rev-vdW-DF2 run on surface step CH3C(C)C(CH2)CH3(ads) → CH3C(C)C(CH)CH3(ads) + H(ads) on CsCl-structured RuSi(110) with mixed Ru/Si termination (remark: not checked against measurements) finished: reaction energy (each species adsorbed separately) = 0.30 eV
optB88-vdW//rev-vdW-DF2 run on dissociation of adsorbed O2 into 2 O adatoms on Rh(111) at an acetylacetonate coverage of 1.3 nm⁻², 1.57 nm² cell, acac: acetylacetonate (remark: not checked against measurements) finished: reaction energy (each species adsorbed separately) = -2.65 eV
optB88-vdW//r2SCAN+rVV10 run on bare (111) face of platinum, reaction HfCl4 → HfCl3* + Cl*, supercell area of 1.07 nm² (remark: not checked against measurements; its electronic state is in doubt) finished: reaction energy (from the separated reactants to the adsorbed products) = -1.47 eV
rev-vdW-DF2//r2SCAN+rVV10 run on bare (111) face of copper, reaction AlMe2(OiPr) → AlMe(OiPr)* + Me* (AlMe2(OiPr) = isopropoxodimethylaluminium) at a full inhibitor layer of acetic acid (bound by AcOH → C2H3O2* + ½ H2; 6.7 per nm²), supercell area of 1.48 nm² (remark: not checked against measurements; the inhibitors move aside, over an unknown barrier) finished: reaction energy (from the separated reactants to the adsorbed products) = -1.07 eV